Computed values

compound	space group	functional	remark	result	experiment
gallium tribromide	P2_1/c, No. 14	HSE06	-	calculated minimum vertical gap between the valence and conduction bands 4.45 eV; calculated band-gap energy (incl. SOC) 4.36 eV	-
Ca3Ni2Zn2Sb4	P-3m1, No. 164	r2SCAN	-	average net Bader charge per Ca atom 1.43 e; average net Bader charge per Ni atom -0.48 e; average net Bader charge per Zn atom 0.37 e; average net Bader charge per Sb atom -1.02 e	-
MnAl(HPO4)2(OH)·6H2O	P-1, No. 2	r²SCAN+U+rVV10	-	energy above the convex hull 5 meV atom⁻¹; ρ 2.31 g/cm^3	density 2.25 g/cm³ (sinkankasite, triclinic, calculated from X-ray cell)
Tl2V8O21	C2/m, No. 12	r²SCAN shifted to the HSE06 gap	-	589 nm refractive index along an indicatrix axis inclined at 13° to a 2.44; principal index of refraction at λ = 589 nm with vibration direction 13° from c 2.51; refractive index along the b axis at 589 nm 2.69	-
rhombohedral perovskite praseodymium aluminate	-	GW (G0W0@r²SCAN)	4f levels left out	calculated minimum vertical gap between the valence and conduction bands 6.45 eV; renormalisation factor Z at the valence-band maximum 0.79; QP weight at the CBM 0.85	-
Ta6MnAl	Pm-3	r2SCAN	-	ΔH_f -0.10 eV atom⁻¹	-
BaNiGa4	Pmma, No. 51	r2SCAN	-	interband ε_2 averaged over 800–2500 nm 30	-
Cs3KCu2Cl6	P-3m1	r²SCAN+rVV10	-	ab-plane hole mass 9.2 mₑ	-